Formula, Symmetry, Method, Remark, "Energy of mixing ΔE_mix (reference states: CdSe and CdS, both in space group F-43m) [meV atom⁻¹]"
Cd3Se2S, Cc, optB88-vdW, doubtful: it includes the strain energy of another functional's geometry, 2.858
Cd4SeS3, P-43m, PBE+D3, -, 4.338